DFT results

Compound	Symmetry	Method	Remark	Result	experimental value
Tl3SbS4	I-43m	r2SCAN	-	magnetization M 0.00 Bohr magnetons per atom	-
Li2YCuAs2	P3m1, #156	r2SCAN	-	theoretical density 5.25 g/cc; decomposition energy (negative if stable) -4 meV atom⁻¹; cohesive energy of the solid 3.82 eV per atom	-
Fe7B3	P6_3mc, #186	r2SCAN	-	magnetization M 1.61 Bohr magnetons per atom	-
CoO(OH)	Pna2_1, #33	r2SCAN+rVV10	-	formation energy per atom -1.28 eV per atom	-
YCoH6	R-3m, #166	r2SCAN	-	volume per atom 7.3 A^3/atom	-
ε-ZrH2	I4/mmm, #139	PBE	-	shear modulus G 30 GPa; Young's modulus of elasticity 84 GPa	-
Zr2IrCu	Fm-3m, #225	r2SCAN	-	magnetization M 0.00 Bohr magnetons per atom	-
Y3RhSi3	C2/m, #12	r2SCAN	-	magnetization M 0.00 Bohr magnetons per atom	-
Na2MgFeF6	C2/m, #12	r2SCAN	the magnetic order is undecided	magnetization M 0.40 Bohr magnetons per atom	-
Ti9Be4B8Te3	P-62m	r2SCAN	-	volume per atom 11.9 A^3/atom	-
La2SnI2	R-3m, #166	r2SCAN+rVV10	-	formation energy per atom -1.42 eV per atom	-
TiMnBe	Imma, #74	r2SCAN	-	computed bandgap energy 0.00 eV	-
ScHfBr4F2	P-1	r2SCAN+rVV10	-	formation energy per atom -2.50 eV per atom	-
HgFe(SCN)4	I-4, #82	r2SCAN	-	formation energy per atom 0.15 eV per atom	-
LiBO2	Pmc21	r2SCAN	-	theoretical density 2.88 g/cc; decomposition energy (negative if stable) 73 meV atom⁻¹; cohesive energy of the solid 5.85 eV per atom	LiBO2 (P21/c): density 2.18 g/cm³
Ti3Nb2BSb3	P6_3/mcm, #193	r2SCAN	-	magnetization M 0.00 Bohr magnetons per atom	-